Crystal	Space group	Theory	EPC constant λ for minority-spin electrons	λ$_{tr}$ (minority spin)
Ni$_8$Ge	I4/mmm	PBEsol	0.23	0.24